{"formula": "zirconium diboride", "sg": "P6/mmm", "case": "antimony diffusing interstitially", "xc": "r2SCAN", "local magnetic moment on Sb in the transition state [μB]": 0, "V_rel (saddle point) [Å^3]": 37.8, "minimum Sb-B distance at the transition state [Å]": 2.23, "minimum Sb-Zr distance at the transition state [Å]": 2.62}